Calculated properties

elementary step HCOOH* → COOH* + H* on Ir(211) precovered with 1.6 cyclopentadienyl groups per nm², 1.82 nm² cell by harmonic transition-state theory on RPBE//rev-vdW-DF2 => log10(k_f/s⁻¹) at 200 °C 10.8, log10(k_f/s⁻¹) at 300 °C 11.1, log10(k_f/s⁻¹) at 400 °C 11.3, log10 of the site-normalized backward rate constant in s⁻¹ at unit coverages, 300 °C 0.7
reaction Ru(PhEt)(chd)* → Ru(cyclo[CH2CHCHCHCHCH])(PhEt)* + H* on Ru(10-15) precovered with 11.8 H per nm², 1.69 nm² cell, PhEt: ethylbenzene, chd: 1,3-cyclohexadiene by harmonic transition-state theory on r2SCAN+rVV10//rev-vdW-DF2 (remark: the same calculation in rev-vdW-DF2 missed its lab check on clean surfaces' barriers; an adsorbate's ring lies on the surface, and has nearly left its metal; the barrier may be too low, as DFT didn't follow the whole path; may be too fast, as any rise to the separated fragments isn't counted) => log10(k_f/s⁻¹) at 200 °C 9.1, log10(k_f/s⁻¹) at 300 °C 9.7, log10(k_f/s⁻¹) at 400 °C 10.2
dissociation of Rh(cyclo[C(CH2)CHCHCHCH])(CHD)* into Rh(CHD)* and cyclo[C(CH2)CHCHCHCH]* on the Rh(111) surface, chd: 1,3-cyclohexadiene by harmonic transition-state theory on r2SCAN+rVV10//rev-vdW-DF2 (remark: the same calculation in rev-vdW-DF2 missed its lab check on barriers; an adsorbate's ring lies on the surface, and has nearly left its metal; no saddle, as the path falls straight to the products; the slab's lower magnetic state isn't used) => log10(k_f/s⁻¹) at 200 °C 10.8, log10(k_f/s⁻¹) at 300 °C 11.1, log10(k_f/s⁻¹) at 400 °C 11.4
reaction MoCp(CO)2(NO)* → Mo(CO)2(NO)* + (Cp)* on Mo(110) precovered with 6.8 O per nm², 1.75 nm² cell by harmonic transition-state theory on RPBE//rev-vdW-DF2 (remark: an adsorbed state may be short-lived; DFT didn't follow the whole path; the saddle is mainly another motion than the bond's breaking; may be too fast, as any rise to the separated fragments isn't counted) => log10(k_f/s⁻¹) at 200 °C -25.3, log10(k_f/s⁻¹) at 300 °C -18.5, log10(k_f/s⁻¹) at 400 °C -13.7